First-principles data

* GeSi3O8 [C2, no. 5], -0.75% biaxial strain in the (001) plane: DFT (PBE) conduction-band effective mass 0.61 m_e